formula & system & theory & remark & piezoelectric tensor component d33 [pm/V] & piezoelectric tensor component d31 [pm/V] & piezoelectric tensor component d32 [pm/V] & piezoelectric tensor component d15 [pm/V] & piezoelectric tensor component d24 [pm/V] & d33,f (clamped film, along c) [pm/V] \\
\hline
ZrO2:(Sr,Mo) in the polar Pca2₁ phase, on 3.12% and 3.12% of cation sites respectively & fully relaxed (zero stress), one Zr30SrMoO64 SQS realization, single ferroelectric domain, Voigt axes 1 ∥ long lattice vector and 3 ∥ P counted from fluorite & DFT-LDA & not checked against measurements & -3.9 & -2.2 & -2.6 & -2.2 & 10.4 & -5.61 \\
polar orthorhombic (Pca21) HfO2 with Mg on 6.25% of the cation sites and compensating vacancies on 3.12% of the O sites & stress-free, one quasi-random Hf30Mg2O62 cell, single domain, axis 1 the long one and 3 along the polarization as counted from fluorite & r²SCAN+rVV10 & not checked against measurements & -1.1 & -1.2 & -1.9 & -0.3 & 7.7 & -2.10 \\